Computed values

DFT-PBEsol run on Bi2InGaO6 [P-6m2] finished: lowest zone-center optical phonon frequency (negative if imaginary) = 51.69 1/cm
SevenNet-l3i5 (machine-learned potential) run on Lu2CoZn4Pb4 [Pmm2] finished: lowest zone-center optical phonon frequency (negative if imaginary) = 27.13 1/cm
AM05 run on L12 Cu3Ag [Pm-3m], +2% biaxial strain in the (001) plane finished: lowest zone-center optical phonon frequency (negative if imaginary) = 139.2 1/cm
DFT (LDA) run on L12 ZrIr3 [Pm-3m] finished: lowest zone-center optical phonon frequency (negative if imaginary) = 147.6 1/cm
DFT-PBEsol run on chalcopyrite LiInTe2, +4.5% biaxial strain in the (001) plane, other dimensions held finished: lowest zone-center optical phonon frequency (negative if imaginary) = 37.97 1/cm
rVV10 run on 2H-MoTe2 [P63/mmc], +2.4% uniaxial strain along [1-100] finished: lowest zone-center optical phonon frequency (negative if imaginary) = 22.15 1/cm
SCAN run on MgBe2As2 [P-3m1] finished: lowest zone-center optical phonon frequency (negative if imaginary) = 103.7 1/cm
PET-OMat-S (machine-learned potential) run on Re3FeSi4 [R3] finished: lowest zone-center optical phonon frequency (negative if imaginary) = 108.5 1/cm
MACE-MPA-0 (machine-learned potential) run on AlB2-type HfB2 [P6/mmm], +0.8% uniaxial strain along [0001] finished: lowest zone-center optical phonon frequency (negative if imaginary) = 357.8 1/cm
DFT-PBEsol run on wurtzite CuCl, +1.5% biaxial strain in the (0001) plane (remark: doubtful) finished: lowest zone-center optical phonon frequency (negative if imaginary) = 23.95 1/cm
SevenNet-0 (machine-learned potential) run on VMoN2 [R-3m] finished: lowest zone-center optical phonon frequency (negative if imaginary) = -212.2 1/cm
DFT-PBE run on MnSe [P63/mmc] finished: lowest zone-center optical phonon frequency (negative if imaginary) = 83.45 1/cm
DFT-PBEsol run on Be2RuPt [P4/mmm], at 2 GPa finished: lowest zone-center optical phonon frequency (negative if imaginary) = 118.5 1/cm
PET-OMat-S (machine-learned potential) run on TaSe2, sheet finished: lowest zone-center optical phonon frequency (negative if imaginary) = 135.1 1/cm
PET-OMat-S (machine-learned potential) run on CdHgSeTe [P3m1] finished: lowest zone-center optical phonon frequency (negative if imaginary) = 27.72 1/cm
DFT-PBEsol run on AlInN2 [P3m1] finished: lowest zone-center optical phonon frequency (negative if imaginary) = 142.6 1/cm